DFT results

1. 4H-SiC (P63mc), vanadium (V, which isn't a vacancy) on Si's site next to a vacancy of C, 4H polytype, charge 0, spin 1/2, on the hexagonal site of C and the hexagonal site of Si, about Cs symmetry, nucleus: C with 3 Si at 1.86 to 1.89 Å and 1 V at 2.05 Å, 2.05 Å from the atom with the most spin: HSE06 ¹³C isotropic hyperfine parameter a_iso -18.0 MHz, dipolar part of the ¹³C hyperfine interaction, (A∥ − A_iso)/2 -0.62 MHz, Voronoi atomic spin population ρ -0.018 electrons, atomic s spin population ρs (PAW sphere) -0.003 electrons, spin-up minus spin-down p occupation in the atom's PAW sphere -0.016 electrons
2. cubic diamond (carbon), Ni_C defect, charge -2, spin 1, about C3v symmetry, nucleus: C with 4 C at 1.48 to 1.55 Å, 2.63 Å from the atom with the most spin, mean of 3 alike: PBEsol on HSE06 geometries ¹³C isotropic hyperfine parameter a_iso -4.64 MHz, dipolar part of the ¹³C hyperfine interaction, (A∥ − A_iso)/2 0.64 MHz, Voronoi atomic spin population ρ 0.000 electrons